DFT results

B3LYP-D4/C-PCM with no outer waters predicts that [MoO(SO$_{4}$)(OH)(H$_{2}$O)$_{3}$] (solvent: water) (distorted octahedral, doublet, ligand bound by 1 sulfuryl O; ligand, in any protonation state: sulfate) has a distance from the most positive H to its bonded O atom of 0.974 Å, a zero-point vibrational energy (ZPVE) of 287.9 kJ/mol and a Mo coordination number of 6.

r2SCAN meta-GGA predicts that interstitial hydrogen near the interface between Al$_{2}$O$_{3}$ and Ge(001) (0.3 Å into the Ge from interface 2, the lower (001) face of Ge against Al2O3, bonded to 1 O at charge +1, bonded to 1 O at charge -1, Fermi level at the VBM of Ge, against H2 molecules) (remark: one site in one model; not checked against measurements) has a ΔE$_{f}$, charge state +1 of -0.30 eV.

r2SCAN meta-GGA predicts that interstitial O near the a-HfO$_{2}$/a-In$_{2}$O$_{3}$ interface (3.0 Å past interface 2 into the amorphous HfO$_{2}$, for q = 0 bound to 3 Hf + 1 O, for q = -2 bound to 3 Hf, E$_{F}$ at the a-In$_{2}$O$_{3}$ valence-band edge, reference O$_{2}$ molecules) (remark: one site in one model; not checked against measurements) has a ΔE$_{f}$, charge state 0 of 0.53 eV, a ΔE$_{f}$, charge state -1 of 1.77 eV and a ΔE$_{f}$, charge state -2 of 2.67 eV.

PBEsol on r²SCAN+rVV10 geometries gives a perovskite (CaTiO$_{3}$)_8 cell with 1 H inserted interstitially and In occupying 1 of the Ti positions (lowest-energy config. found, stress = 0, SG P1, pseudocubic a ≤ b ≤ c) (remark: this method missed its lab check) an optical dielectric constant ε$_{opt}$ (E ∥ a) of 5.63, a bb component of the electronic dielectric tensor of 5.52 and an optical-frequency dielectric constant for E ∥ c of 5.50.